Calculated properties

Formula & Space group & System & Theory & Remark & Lowest direct QP gap from one-shot GW starting from r2SCAN [eV] & E$_{g}$,dir − E$_{g}$ (G0W0 on r2SCAN) [eV] \\
\hline
Na$_{2}$O$_{2}$Sr & P$\bar{3}$m1 & start: r²SCAN & G0W0@r2SCAN & - & 5.24 & 0.00 \\
BaAl2Te4 & P4/nbm & start: r²SCAN & G0W0@r2SCAN & - & 2.97 & 0.00 \\
Li$_{2}$ZnCl$_{4}$ (lithium zinc chloride) & Fd$\bar{3}$m & start: r²SCAN & G0W0@r2SCAN & - & 7.43 & 0.00 \\
AgDyTe$_{2}$ & P$\bar{4}$2$_{1}$m & start: r²SCAN & G0W0@r2SCAN & 4f levels left out & 1.71 & 0.04 \\